We ran DFT (r2SCAN) on Sc6Ru5Ag in Immm, No. 71 and found that its volume is 16.8 Å³ per atom.

When a (001)-oriented CsAuSe3 surface in C2/c, No. 15 (film 14.1 angstroms in thickness) is calculated with hybrid DFT (HSE06), the calculated band gap is 2.39 eV.

When Ba2LaRuS5O in I4mm is calculated with hybrid DFT (HSE06) (remark: not the ground state), the largest spin moment on one atom is 1.624 μB.

When Ca2HfZrSb4 in P2/m, No. 10 is calculated with DFT (r2SCAN), the lattice constant a is 7.310 Å, the lattice constant b is 4.216 Å and the lattice constant c is 7.698 Å.

When Mo substituting for Ge in GeCu2O4 in Fddd (1 in 4) is calculated with DFT-PBEsol, the net spin moment of the cell is 0.000 μB and the largest spin moment on one atom is 0.451 μB.

When a (110)-oriented Mg2AuAg surface in Fm-3m, No. 225 (film 6.9 angstroms in thickness) is calculated with r2SCAN+D3(BJ)-ATM+SOC, the work function is 4.04 eV.

We ran mBEEF on the neutral niobium vacancy in LiSc2NbO6 in R3, No. 146 (40-atom simulation cell) and found that its net spin moment of the cell is 5 μB and its largest spin moment on one atom is 0.711 μB.

We ran HSE06+D3 on InGaSSe in P3m1, No. 156 and found that its calculated band gap is 1.52 eV.

When Cu2ZnGeS2Te2 in P1, No. 1 is calculated with DFT (r2SCAN), the median energy of the optical transitions is 3.641 eV.

When Ni4Cu5 in I4/mmm is calculated with PBEsol+DMFT, the largest lasting moment of a d shell in the paramagnet is 0.241 μB, the largest instantaneous moment of a d shell is 0.996 μB and the mass enhancement of the quasiparticles is 1.900.

We ran DFT (LDA) on substitutional indium on the tin site (site 3 of 3) in Sn5Se6 in C2/m, No. 12 (20% In doping) and found that its density of states within about 0.4 eV of the Fermi level is 0.361 states/eV per atom.

We ran r2SCAN+rVV10+SOC on a (001)-oriented Rb2CaBr4 surface in C2/m, No. 12 (film 8.1 angstroms in thickness) and found that its calculated smallest direct gap is 4.567 eV.

We ran hybrid DFT (HSE06) on substitutional tin on the indium site (7-fold site) in Au5In3 in Cmcm, No. 63 (1 out of 12) and found that its substitution energy is 0.29 eV.

We ran DFT-PBEsol on AgCuGeSe3 in Cc, No. 9 (remark: doubtful: the gap is so narrow that the bands may be crossed or inverted) and found that its calculated smallest direct gap is 0.137 eV.

When Y2Ag2S2TeSe in P1, No. 1 is calculated with MS0, the hole mass (harmonic mean over directions) is 0.464 m_e.

When FeRh4PtGa2 in P4/mmm, No. 123 is calculated with DFT (r2SCAN), the net magnetic moment is 0.63 μB per atom.